First-principles data

TaPd$_3$, (10$\bar{1}$0)-oriented slab, film thickness ca. 14 Å, Miller–Bravais indices {10-10} in the underlying hexagonal lattice / HSEsol / calculated E$_g$: 0.00 eV
Mo2GaC MAX phase (P63/mmc), Zn substituting for Ga, 1 in 8 / vdW-DF3-opt2 / average DOS within approximately ±0.4 eV of the Fermi level: 0.587 states/eV per atom
Ga$_2$Al$_3$BSb$_5$As (Cm, #8) / B3LYP (remark: doubtful: it includes the strain energy of another functional's geometry) / E$_{mix}$ (ref. Ga$_2$Al$_3$BAs$_6$ and Ga$_2$Al$_3$BSb$_6$, both Cm): 16.21 meV atom⁻¹
CuHf$_2$Bi$_3$ (P$\bar{4}$m2, #115), neutral native Bi interstitial, 24-atom supercell / HSE06 / average DOS within approximately ±0.4 eV of the Fermi level: 0.348 states/eV per atom
HfZrCSi (110) (P4/mmm, #123), film 12.5 angstroms in thickness / r2SCAN+SOC / average DOS within approximately ±0.2 eV of the Fermi level: 0.202 states/eV per atom
Ba$_2$PtPd (100) (P2$_1$/m, #11), film 17.1 angstroms in thickness / HSE06 / calculated E$_g$: 0.00 eV
orange HgI$_2$ (I4$_1$/amd, #141), 2D form, thickness of 2 layers / HSE06+D3 / conduction band minimum below the vacuum level: 4.35 eV
ordered In$_{0.2}$Ga$_{0.8}$P$_{0.2}$Sb$_{0.8}$ (11$\bar{2}$0) (R3m, #160), film 8.6 angstroms in thickness / HSE06 / VBM depth below vacuum: 5.02 eV
ordered Sc$_{0.25}$Al$_{0.75}$N (P3m1, #156), Hg on the Al site (site 4 of 6), 1 out of 18 / HLE16 / net spin magnetic moment per cell: 1.002 μB / max. atomic spin moment m$_s$: 0.286 μB
ordered Hf$_{0.5}$Zr$_{0.5}$S$_{1.5}$Te$_{0.5}$ (P$\bar{3}$m1, #164), Cl on the S site (site 3 of 3), 1 out of 18 / rVV10 / average DOS within approximately ±0.4 eV of the Fermi level: 0.318 states/eV per atom
Ca$_2$Ti$_2$SnO$_8$ (110) (C2/m, #12), film 10.5 angstroms in thickness / TASK / conduction band minimum below the vacuum level: 2.22 eV
CaRh$_6$As$_4$ (P$\bar{6}$m2, #187), Bi on the As site (9-fold site), 1 out of 12 / r²SCAN / average DOS within approximately ±0.4 eV of the Fermi level: 0.465 states/eV per atom